Simulation summary

Compound, Space group, System, Method, Remark, Solute-vacancy binding energy (positive if they attract) [eV]
RhSi, Pnma, "gallium diffusing by the vacancy mechanism, on Si's site, paired with a vacancy of Si, axes b < a < c", r2SCAN, not checked against measurements, 0.11
NiSi2, Fm-3m, "zinc diffusing by the vacancy mechanism, on Si's site, paired with a vacancy of Si", PBEsol on r2SCAN geometries, not checked against measurements, -0.16
Mo3Si, Pm-3n, "antimony diffusing by the vacancy mechanism, on Mo's site, paired with a vacancy of Mo", r2SCAN, not checked against measurements, 1.60